Computed values

- AgCdTi4 in No. 59: HISS theoretical band gap 0.00 eV
- Ni7PtCoFe3 in No. 47, -0.5% biaxial strain in the (001) plane: HSE06 theoretical band gap 0.00 eV
- InCs2Cl5 in No. 123, -1% uniaxial strain along [100]: r²SCAN theoretical band gap 3.48 eV
- WZr6Sb2 in No. 189: r2SCAN+rVV10 theoretical band gap 0.00 eV
- Ti7Te in No. 225, on the lattice of Zr7Te: PBEsol theoretical band gap 0.00 eV
- CH3F2NOS in No. 2, +1% biaxial strain in the (100) plane: HISS theoretical band gap 7.89 eV
- Sr2Pt6Si in C2/m: HSE06 theoretical band gap 0.00 eV
- Mg2HgZnSe4 in R3m, on the lattice of Mg2HgZnS4: vdW-DF-cx theoretical band gap 1.05 eV